Computed values

Calculations on an In atom (with a share of the trapped electrons; neighbours O at 2.13, 2.15, 2.19, 2.22 and 2.46 Å; nearest metal Ga at 2.62 Å; 3.14 Å from the defect) at interstitial H (charge -1; as a hydroxyl; nearest metals Ga at 2.4 Å, Zn at 2.5 Å, In at 2.5 Å, Zn at 3.0 Å and In at 3.0 Å) in low-density non-crystalline InGaZnO₄ (mass density 4.75 g/cm³) with DFT-r2SCAN (remark: a learned potential made the glass; it may ionize in a larger cell; metals trap two of the electrons, and in HSE06 such forms are almost never as stable as charge +1) yield a defect-induced increase in the s-electron population of the atom's sphere of 0.05.